{"formula": "Ca1 Ga4 O7", "sg": "#15", "xc": "LC-ωPBE", "calculated widest gap near the Fermi level [eV]": 10.03, "calculated gap between filled and empty levels [eV]": 10.03}